Relaxed structures from a DFT study of the aqueous cleavage of the Cd-Te bond of Cd(OH)(H2O)2-TeH (a cluster model of CdTe) by H3PO4; 3 further explicit waters

They can include metastable forms and fragments. Learned potentials proposed many of the starting structures.

The reactants' complex (1 Cd, 15 H, 10 O, 1 P and 1 Te atoms, singlet), relaxed in B3LYP-D4 in a continuum of water:
28
pbc="F F F"
O -1.56 0.844 1.421
Cd -0.796 2.037 -0.388
O 1.218 0.885 -0.681
O -1.932 0.523 -1.706
Te -0.645 4.743 -0.489
O -1.756 -1.52 0.096
P -0.422 -2.225 0.058
O 0.182 -2.342 1.525
O -0.608 -3.763 -0.346
O 0.605 -1.675 -0.901
O 2.557 1.337 1.679
O 0.58 -0.064 2.839
O -0.113 -0.68 -3.355
H -0.819 0.656 2.048
H 1.656 1.151 -1.505
H 1.029 -0.097 -0.766
H -1.338 0.215 -2.437
H -1.996 -0.277 -1.124
H 0.545 4.663 -1.653
H -1.759 -0.049 1.04
H 0.339 -1.477 2.009
H -1.322 -4.219 0.132
H 2.498 2.283 1.881
H 2.154 1.242 0.783
H 0.659 -0.13 3.802
H 1.364 0.461 2.519
H -0.491 -1.355 -3.938
H 0.169 -1.165 -2.542

The products' complex (1 Cd, 15 H, 10 O, 1 P and 1 Te atoms, singlet), relaxed in B3LYP-D4 in a continuum of water:
28
pbc="F F F"
O -2.03 1.831 -1.592
Cd -0.423 1.228 -0.081
O -2.108 -0.126 0.822
O 1.081 2.648 -1.101
Te -2.729 -1.509 -2.508
O 2.062 -2.632 0.502
P 0.658 -1.953 0.179
O -0.156 -1.99 1.439
O 0.873 -0.573 -0.419
O 0.064 -2.922 -0.935
O 0.423 -0.168 3.387
O -0.052 2.044 2.005
O 2.972 0.777 -1.482
H -1.66 2.268 -2.377
H -2.508 -0.516 0.014
H -1.578 -0.866 1.203
H 1.879 2.084 -1.3
H 1.39 3.341 -0.496
H -4.035 -2.101 -1.654
H 2.71 -2.605 -0.223
H -2.412 0.978 -1.922
H -0.768 -2.573 -1.367
H 0.218 -0.873 2.722
H -0.202 -0.31 4.114
H 0.738 2.607 2.037
H 0.145 1.254 2.592
H 3.139 0.535 -2.406
H 2.309 0.123 -1.155

An intermediate (1 Cd, 15 H, 10 O, 1 P and 1 Te atoms, singlet), relaxed in B3LYP-D4 in a continuum of water:
28
pbc="F F F"
O -2.829 1.373 -2.178
Cd 2.138 -0.721 -0.292
O -1.389 -1.031 -2.079
O 2.96 1.059 0.986
Te 3.507 -2.086 -2.192
O 0.465 2.055 1.363
P -0.426 1.403 0.34
O -1.238 2.537 -0.408
O -1.545 0.534 1.062
O 0.295 0.533 -0.684
O -1.395 -2.052 0.469
O 0.905 0.211 3.395
O 1.159 -1.742 1.518
H -1.472 -1.944 -0.509
H -1.863 2.165 -1.108
H -1.012 -1.443 -2.871
H 2.139 1.588 1.162
H 3.541 1.632 0.46
H 3.467 -0.777 -3.224
H 0.249 -1.97 1.219
H -0.665 -0.478 -1.686
H -2.409 0.488 -2.283
H -1.514 -0.452 0.888
H -2.113 -2.643 0.743
H 0.116 0.111 3.949
H 0.694 0.95 2.778
H 1.04 -1.073 2.244
H -2.803 1.774 -3.061

The products' complex (1 Cd, 15 H, 10 O, 1 P and 1 Te atoms, singlet), relaxed in B3LYP-D4 in a continuum of water:
28
pbc="F F F"
O -1.413 2.96 -0.714
Cd -0.04 1.054 -0.426
O -1.855 -0.14 0.492
O 1.772 2.306 -1.303
Te -2.005 -2.761 -2.466
O 2.302 -2.488 1.355
P 1.006 -2.034 0.536
O -0.124 -1.964 1.528
O 1.295 -0.769 -0.239
O 0.812 -3.256 -0.469
O 0.057 -0.02 3.42
O 0.471 1.947 1.656
O -0.668 0.496 -2.603
H -0.988 3.762 -0.368
H -2.305 -0.577 -0.252
H -1.374 -0.875 0.95
H 1.706 2.382 -2.269
H 2.615 1.848 -1.148
H -2.986 -2.57 -1.127
H 3.133 -2.459 0.851
H -1.581 3.15 -1.651
H 0.022 -3.146 -1.074
H 0.8 -0.208 4.013
H 0.019 -0.789 2.797
H 1.401 2.222 1.692
H 0.37 1.245 2.36
H -1.357 1.088 -2.945
H -1.086 -0.405 -2.595

The reactants' complex (1 Cd, 15 H, 10 O, 1 P and 1 Te atoms, singlet), relaxed in B3LYP-D4 in a continuum of water:
28
pbc="F F F"
O 1.579 0.179 -2.862
Cd 1.62 -0.986 -0.721
O 0.186 2.311 -1.888
O 1.793 1.196 0.069
Te 3.497 -2.959 -0.977
O -0.227 1.088 1.871
P -1.6 1.21 1.253
O -2.327 2.546 1.753
O -2.559 0.076 1.831
O -1.665 1.238 -0.253
O -1.581 -2.338 1.224
O -0.66 -1.137 -1.142
O 0.905 -1.361 1.642
H -0.652 -2.252 1.542
H -2.252 2.709 2.709
H -0.566 2.021 -1.308
H 1.107 1.256 0.784
H 1.433 1.776 -0.637
H 4.012 -2.364 -2.447
H 0.523 -0.481 1.896
H -0.022 3.204 -2.198
H 1.099 -0.355 -3.514
H -2.247 -0.857 1.642
H -1.932 -3.166 1.586
H -1.051 -0.253 -0.921
H -1.066 -1.739 -0.483
H 1.637 -1.534 2.253
H 1.016 0.973 -2.702
